crystal; symmetry; functional; formation enthalpy [eV atom⁻¹]
Li24Mn7Cr5O36; P1; r²SCAN+U; -2.21